{"formula": "Sc2FeIr2CoAl2", "sg": "P-4m2, No. 115", "xc": "MACE-MPA-0 (machine-learned potential)", "volume [Å³ per atom]": 14.6}
{"formula": "hafnium aluminum nitride Hf7AlN2", "sg": "Fm-3m, No. 225", "xc": "PBEsol", "volume [Å³ per atom]": 17.3}